Calculated properties

monoclinic K₃MgZn₂P₃O₁₂ (C2) | SevenNet-l3i5 (machine-learned potential) (remark: without LO-TO splitting) | highest optical phonon frequency at Γ 1092 cm^-1